First-principles data

A S_Se center (site 1 of 2) in Cd3Se2Te (space group P3m1, #156) (1 of 18 replaced) was studied in MACE-MPA-0+D3(BJ) (machine-learned potential), where its ΔE_sub equals -0.09 eV.